Computed values

## RhTaTe2 [#53]
a learned potential, on a structure that the potential relaxed and DFT didn't results
equilibrium volume V0 from ML force field relaxation only (no DFT relaxation): 23.22 A^3/atom
ΔEf with both energy and relaxation from an ML potential instead of DFT: -0.434 eV atom⁻¹
energy relative to competing phases from a machine-learning potential, on a geometry optimized with the potential but not with DFT: 87 meV atom⁻¹